DFT results

BaSr2O3 (space group P-3m1), Gd-for-Sr substitution (Gd_Sr) / hybrid DFT (HSE06) (remark: further charges may be stable; 4f levels left out) / trap level Et − Ev (+/0): 4.14 eV / donor ionization energy (+/0): 0.01 eV
RbZn4(BO3)3 (space group P2/c), F-for-O substitution (F_O), 4g (0.04, 0.25, 0.89) / r2SCAN with HSE06 band edges (remark: further charges may be stable) / trap level Et − Ev (+/-): 3.84 eV / trap depth Ec − Et (+/-): 0.93 eV
anatase (titanium dioxide), Mo-for-Ti substitution (Mo_Ti) / r2SCAN with HSE06 band edges (remark: further charges may be stable) / trap level Et − Ev (2+/+): 2.89 eV / trap depth Ec − Et (2+/+): 0.75 eV
BaCu2Se2 (space group Pnma), H in an interstitial position (H_i) / hybrid DFT (HSE06) / trap level Et − Ev (+/0): 0.51 eV / donor ionization energy (+/0): 1.18 eV / acceptor ionization energy (0/-): 0.66 eV / trap depth Ec − Et (0/-): 1.03 eV